Computed values

Al6PtRh5 in #12, Pb_{Al} (next to 6 Al, 2 Pt and 6 Rh), site fraction 1/18 by r2SCAN meta-GGA → unit-cell parameter a 4.141 angstrom, lattice parameter b 12.40 angstrom, unit cell dimension c 6.428 angstrom, average nearest-neighbor distance at the 14-coordinate dopant site 2.873 angstrom, lattice volume change on a per-atom basis 2.462 %
LiNSeTh in #166, Na_{Li}, site fraction 1/8 by r2SCAN meta-GGA → unit-cell parameter a 4.090 angstrom, unit cell dimension c 32.18 angstrom, average nearest-neighbor distance at the 7-coordinate dopant site 2.797 angstrom, lattice volume change on a per-atom basis 1.625 %
CaCu4Si3 in #123, Pb_{Si} (5-fold site), site fraction 1/12 by r2SCAN meta-GGA → unit-cell parameter a 4.062 angstrom, unit cell dimension c 7.598 angstrom, average nearest-neighbor distance at the 5-coordinate dopant site 2.768 angstrom, lattice volume change on a per-atom basis 3.476 %
rutile-type O2Zr in #136, F_{O}, 6.25% F doping by r2SCAN meta-GGA → unit-cell parameter a 4.894 angstrom, unit cell dimension c 3.265 angstrom, average nearest-neighbor distance at the 3-coordinate dopant site 2.286 angstrom, lattice volume change on a per-atom basis 1.142 %
Ac2FeN3 in Immm, O substituting for N (next to 2 Fe), 1 in 18 by r2SCAN meta-GGA → unit-cell parameter a 3.863 angstrom, lattice parameter b 3.919 angstrom, unit cell dimension c 13.02 angstrom, average nearest-neighbor distance at the 2-coordinate dopant site 2.104 angstrom, lattice volume change on a per-atom basis -0.006 %
GaGeMn in #129, Pb_{Ga}, site fraction 1/8 by r2SCAN meta-GGA → unit-cell parameter a 4.099 angstrom, unit cell dimension c 5.951 angstrom, average nearest-neighbor distance at the 9-coordinate dopant site 2.893 angstrom, lattice volume change on a per-atom basis 4.106 %
alpha-PbO2-type O2Ti, Er_{Ti}, site fraction 1/16 by DFT (PBEsol) → unit-cell parameter a 4.581 angstrom, lattice parameter b 5.517 angstrom, unit cell dimension c 4.908 angstrom, average nearest-neighbor distance at the 6-coordinate dopant site 2.133 angstrom, lattice volume change on a per-atom basis 1.959 %
Ir7La3Pt2 in #12 by r2SCAN meta-GGA → unit-cell parameter a 9.325 angstrom, lattice parameter b 5.385 angstrom, unit cell dimension c 9.423 angstrom